According to OFR2, hcp Ho (remark: 4f moments left out) has a local spin moment on Ho of 0.00 μB. As measured, it has an ordered moment of 9.5 μB (hexagonal, for Ho, neutron diffraction).